Computed values

DFT-HSE06 run on Ba2Sr3Ga5Sn (P-6m2) (remark: doubtful) finished: electronic DOS in a window of about ±0.4 eV centered on the Fermi energy = 0.235 states/eV per atom
DFT-r2SCAN run on MgRuCo₂C (#123), neutral magnesium vacancy (V_Mg), cell size N_atoms = 30 finished: electronic DOS in a window of about ±0.4 eV centered on the Fermi energy = 0.603 states/eV per atom, spin polarization near E_F = -51.55 %, net magnetic moment of the simulation cell (spin only) = 15.5 μB, largest on-site spin moment = 1.489 μB
DFT-r2SCAN run on BaScO₃ (#221), indium incorporated on the scandium sublattice (In_Sc), 1 out of 8 finished: electronic DOS in a window of about ±0.4 eV centered on the Fermi energy = 0.948 states/eV per atom
DFT-HSE06 run on HfNb₂IrO₈ (#65) finished: electronic DOS in a window of about ±0.4 eV centered on the Fermi energy = 0.120 states/eV per atom
DFT-HSE06 run on Zr₃Pt₂AuAl₃ (#157), iron incorporated on the platinum sublattice (Fe_Pt), 1 out of 6 finished: electronic DOS in a window of about ±0.4 eV centered on the Fermi energy = 0.282 states/eV per atom
TM run on UMoB4 (Cmmm) finished: electronic DOS in a window of about ±0.4 eV centered on the Fermi energy = 0.723 states/eV per atom, spin polarization near E_F = 18.07 %, largest on-site spin moment = 0.865 μB
HSE06+D3(BJ) run on ordered Hf₀.₅Ti₀.₅SeTe (#164), neutral tellurium vacancy (V_Te), cell size N_atoms = 54 finished: electronic DOS in a window of about ±0.4 eV centered on the Fermi energy = 0.379 states/eV per atom
DFT (LDA) run on Hf₃TaNi₂ (#42) finished: electronic DOS in a window of about ±0.4 eV centered on the Fermi energy = 1.017 states/eV per atom
SG4 run on Mg5Ag6Cd (C2/m) (remark: doubtful) finished: electronic DOS in a window of about ±0.4 eV centered on the Fermi energy = 0.267 states/eV per atom
DFT-r2SCAN run on Hf4FeIr3 (I4/mmm), neutral Ir-on-Hf antisite, 32-atom cell finished: electronic DOS in a window of about ±0.4 eV centered on the Fermi energy = 0.584 states/eV per atom, spin polarization near E_F = 4.55 %, largest on-site spin moment = 2.266 μB
DFT-HSE06 run on Rb₂TaF₂Br₄ (#12), chlorine incorporated on the bromine sublattice (Cl_Br) (site 2 of 2), 1 out of 16 finished: electronic DOS in a window of about ±0.4 eV centered on the Fermi energy = 0.289 states/eV per atom
HISS run on Ca₂ScPd₃As₄ (#115), neutral palladium vacancy (V_Pd) (8-fold site), cell size N_atoms = 40 finished: electronic DOS in a window of about ±0.4 eV centered on the Fermi energy = 0.319 states/eV per atom
r²SCAN+SOC run on HfZr₆In (#123), neutral hafnium self-interstitial (Hfᵢ), cell size N_atoms = 32 finished: electronic DOS in a window of about ±0.4 eV centered on the Fermi energy = 1.056 states/eV per atom
DFT-HSE06 run on LaCoC (#131) (remark: doubtful: the k-mesh, or the interpolation on it, may be too coarse) finished: electronic DOS in a window of about ±0.4 eV centered on the Fermi energy = 0.398 states/eV per atom
r²SCAN+D3(BJ) run on TaWMo₅ (#107), titanium incorporated on the molybdenum sublattice (Ti_Mo) (site 1 of 5), 1 out of 25 finished: electronic DOS in a window of about ±0.4 eV centered on the Fermi energy = 0.476 states/eV per atom
HISS run on Mg₂TiSn (#123), neutral interstitial nitrogen atom (Nᵢ), cell size N_atoms = 32 finished: electronic DOS in a window of about ±0.4 eV centered on the Fermi energy = 0.410 states/eV per atom
DFT-HSE06 run on La₂Zn₃Al₆ (#189) finished: electronic DOS in a window of about ±0.4 eV centered on the Fermi energy = 0.244 states/eV per atom
DFT (LDA) run on IrSn₂ (#225), vanadium incorporated on the tin sublattice, 1 out of 16 finished: electronic DOS in a window of about ±0.4 eV centered on the Fermi energy = 0.446 states/eV per atom
DFT-HSE06 run on Ni5Cu3In4 (P3m1), Pb substituting for In (next to 3 Cu, 3 In and 8 Ni), 1 in 12 finished: electronic DOS in a window of about ±0.4 eV centered on the Fermi energy = 0.365 states/eV per atom
rev-vdW-DF2 run on Mg₂B (#164), gallium incorporated on the boron sublattice (Ga_B), 1 out of 18 finished: electronic DOS in a window of about ±0.4 eV centered on the Fermi energy = 0.286 states/eV per atom
DFT-PBEsol run on LaYBC2 (I4mm), neutral B-on-C antisite (site 2 of 2), 25-atom cell finished: electronic DOS in a window of about ±0.4 eV centered on the Fermi energy = 0.295 states/eV per atom
vdW-DF-cx run on TaS2 (R-3m) finished: electronic DOS in a window of about ±0.4 eV centered on the Fermi energy = 0.448 states/eV per atom
DFT-r2SCAN run on BaCu2InS4 (I-42m), neutral Ba vacancy, 32-atom cell (remark: doubtful: the average over energy may be far from the value at the Fermi level itself, and can even change the other way) finished: electronic DOS in a window of about ±0.4 eV centered on the Fermi energy = 0.414 states/eV per atom
DFT-r2SCAN run on ZrNi3Ge2Si2 (Pm), neutral Ge vacancy (6-fold site), 32-atom cell finished: electronic DOS in a window of about ±0.4 eV centered on the Fermi energy = 0.440 states/eV per atom
DFT-HSE06 run on HfPd (#63), zinc incorporated on the palladium sublattice (Zn_Pd), 1 out of 12 finished: electronic DOS in a window of about ±0.4 eV centered on the Fermi energy = 0.498 states/eV per atom
DFT-PBEsol run on Mg₃YPd₄ (#123), zirconium incorporated on the yttrium sublattice (Zr_Y), 1 out of 4 finished: electronic DOS in a window of about ±0.4 eV centered on the Fermi energy = 0.410 states/eV per atom
rMS-RPBEl run on ScHfAg4 (P4/mmm), neutral Sc vacancy, 24-atom cell finished: electronic DOS in a window of about ±0.4 eV centered on the Fermi energy = 0.510 states/eV per atom
DFT-r2SCAN run on Sc₃Rh (#62), titanium incorporated on the scandium sublattice (Ti_Sc) (12-fold site), 1 out of 24 finished: electronic DOS in a window of about ±0.4 eV centered on the Fermi energy = 0.925 states/eV per atom
HISS run on NbMoNi₂Al₄ (#115), neutral antisite molybdenum on the aluminum sublattice (Mo_Al) (next to 4 Al, 2 Mo, 2 Nb and 4 Ni), cell size N_atoms = 32 finished: electronic DOS in a window of about ±0.4 eV centered on the Fermi energy = 0.572 states/eV per atom
BEEF-vdW run on TiIr2In (I4/mmm) finished: electronic DOS in a window of about ±0.4 eV centered on the Fermi energy = 0.320 states/eV per atom
r²SCAN+rVV10 run on W₅Cr₃N₈ (#156) finished: electronic DOS in a window of about ±0.4 eV centered on the Fermi energy = 0.397 states/eV per atom, spin polarization near E_F = 18.50 %, largest on-site spin moment = 1.815 μB
N12 run on Sr₂TaO₄ (#139) finished: electronic DOS in a window of about ±0.4 eV centered on the Fermi energy = 0.350 states/eV per atom